Simulation summary

Formula	Symmetry	System	Method	Volume [Å³/atom]
rhombohedral SrRuHgH6	R3m, rhombohedral	-	HSE06	11.4
Al4P3As	Pmm2	-	PET-OMat-S (machine-learned potential)	21.5
orthorhombic ReOs	Pmma, orthorhombic	-	SG4	14.2
tetragonal NaLi2BrI2	I4/mmm, tetragonal	pressure: 4 GPa	PBEsol	22.7
Cu4Al3GaGe4	I4mm	-	PBEsol	15.5
Sc3AlN4	Pm-3m	+4.5% biaxial strain in the (001) plane	HSE06	11.4
hexagonal BaHOCl	P63mc, hexagonal	-	SG4	21.4
CsNdS2	P63/mmc	-1.5% biaxial strain in the (0001) plane	r2SCAN	30.5